| Compound | System | Theory | Remark | Result |
|---|---|---|---|---|
| low-density non-crystalline InGaZnO<sub>4</sub> (mass density 5.24 g/cm³) | O atom (of a hydroxyl; neighbours Zn at 1.96 Å (which has 4 O), In at 2.13 Å (5 O); H at 0.966 Å; 0.97 Å from the defect) at interstitial H (charge +1; as a hydroxyl; nearest metals Zn at 2.5 Å, In at 2.7 Å, Ga at 3.2 Å, Ga at 3.4 Å and Zn at 3.5 Å) | HSE06 ΔSCF on r2SCAN geometries | a learned potential made the glass; without the cell's charged background, about 0.2 eV higher per unit of positive charge | O 1s XPS binding energy shift vs. the mean over O atoms in the defect-free film 1.58 eV |
| amorphous Ga2O3 | O atom (neighbours Ga at 1.87 Å (which has 4 O), Ga at 1.88 Å (4 O), Ga at 1.92 Å (4 O); 3.11 Å from the defect) at an O vacancy holding one H (charge +1; as H on metal; the missing O was bonded to 3 Ga; nearest metals Ga at 1.9 Å, Ga at 2.2 Å, Ga at 2.3 Å, Ga at 3.3 Å and Ga at 3.7 Å) | HSE06 ΔSCF on r2SCAN geometries | not checked against measurements; a learned potential made the glass; without the cell's charged background, about 0.2 eV higher per unit of positive charge | O 1s XPS binding energy shift vs. the mean over O atoms in the defect-free film 0.79 eV |
| α-cristobalite SiO<sub>2</sub>(101) with 4.9 Q³ silanols/nm² | O atom (in H5HfO3Si; bonded to Si and Hf) of the adsorbed product of the step Hf-O-H* + SiH3(NiPr2) → Hf-O-SiH3* + HNiPr2 (earlier: HfCl4 binds at O-H and loses Cl as HCl, then H2O replaces the grafted group's Cl with OH, releasing HCl (three times)), surface coverage 0.61 nm⁻² | HSE06 ΔSCF on r2SCAN+rVV10 geometries | not checked against measurements; the product may have lower forms | O 1s binding energy shift relative to O bonded to 2 H in gas-phase H<sub>2</sub>O -2.81 eV |
| α-quartz GeO<sub>2</sub> | H<sub>i</sub>-V<sub>Ge</sub> pair, charge -1, atom: O with 1 Ge at 1.68 Å, 1.6 Å from the defect | r2SCAN ΔSCF | such values missed their lab check | O 1s core-level shift (CLS) referenced to the ideal bulk crystal -3.23 eV; initial-state contribution to the O 1s core-level shift relative to the perfect crystal -2.95 eV; final-state term of the O 1s CLS (referenced to the defect-free bulk) -0.28 eV |